Simulation summary

optB88-vdW//rev-vdW-DF2 run on scission of surface-bound CCC into surface-bound C2 and a carbon adatom on the Al/Sc termination of Al3Sc(111) (remark: the same calculation in rev-vdW-DF2 missed its lab check) finished: activation barrier from the adsorbed reactant = 1.08 eV
optB88-vdW//rev-vdW-DF2 run on elementary step CH3N* → CH3* + N* over the TiN(100) facet terminated by both nitrogen and titanium (remark: the same calculation in rev-vdW-DF2 missed its lab check) finished: activation barrier from the adsorbed reactant = 2.66 eV
optB88-vdW//rev-vdW-DF2 run on reaction RhCp(CO)2* → Rh(cyclo[CCHCHCHCH])(CO)2* + H* on Rh(111) precovered with 1.9 (Cp) per nm², cell cross-section 1.57 nm^2 (remark: the same calculation in rev-vdW-DF2 missed its lab check on clean surfaces' barriers) finished: activation barrier from the adsorbed reactant = 0.80 eV, energy of the transition state relative to the gas-phase reactant = -2.43 eV, energy of the transition state less that on the clean surface, both relative to the gas = -0.01 eV
r2SCAN+rVV10//rev-vdW-DF2 run on CHCHCHC* → CCHCHC* + H* on Ru(10-11) (remark: the same calculation in rev-vdW-DF2 missed its lab check) finished: activation barrier from the adsorbed reactant = 0.48 eV
r2SCAN+rVV10//rev-vdW-DF2 run on reaction NbHCp2* → NbH(Cp)* + (Cp)* on Si-terminated NbSi2(10-12) (remark: the same calculation in rev-vdW-DF2 missed its lab check; the barrier may be far too high, as the path may not begin at the reactant's lowest pose; the saddle is mainly another motion than the bond's breaking) finished: activation barrier from the adsorbed reactant = 1.20 eV
rev-vdW-DF2 run on the reaction CH2C* → CH2* + C* on Hf/N-terminated HfN(100) (remark: this method missed its lab check; the program warned about an electronic state; the barrier may be too low, as DFT didn't follow the whole path) finished: activation barrier from the adsorbed reactant = 1.57 eV
r2SCAN+rVV10//rev-vdW-DF2 run on elementary step CH2NH* → CHNH* + H* at the Al/Ni-terminated (110) surface of NiAl (remark: the same calculation in rev-vdW-DF2 missed its lab check) finished: activation barrier from the adsorbed reactant = 0.33 eV, energy of the transition state relative to the gas-phase reactant = -1.05 eV
r2SCAN+rVV10//rev-vdW-DF2 run on the reaction cyclo[CH2CH2CH2CH2CH2CH2]* → cyclo[CH2CH2CH2CH2CH2CH]* + H* on Si-terminated hexagonal MoSi2(10-11) (remark: the same calculation in rev-vdW-DF2 missed its lab check) finished: activation barrier from the adsorbed reactant = 1.54 eV, energy of the transition state relative to the gas-phase reactant = 1.06 eV